First-principles data

[DFT (PBEsol)] H–Si(100)(2×1) with one Si–H bond per dimer atom, band of the C-H stretch of CH bonded to two C and Hf (5 modes per cell) at the reacting site after the step Si-H* + HfCp(NMe2)3 → Si-Hf(C5H5)(NMe2)2* + HNMe2, 1.2 nm² per periodic cell (remark: not checked against measurements; the product may have lower forms; rough, from few k-points): absolute IR intensity A per cell (E ∥ surface, both directions summed) = 14 km/mol
[DFT (PBEsol)] a-SiO2 surface at a coverage of 4.1 OH/nm², band of the symmetric C-H stretch of CH3 bonded to Si (2 modes per cell) at the reacting site before the step O-H* + O-SiMe2(NMe2)* → (O)2SiMe2* + HNMe2 (earlier: SiMe2(NMe2)2 binds at O-H and loses NMe2 as HNMe2), 1.5 nm² per periodic cell (remark: not checked against measurements; one small patch, and a learned potential made the glass): surface-normal component of the infrared intensity per cell = 0.5 km/mol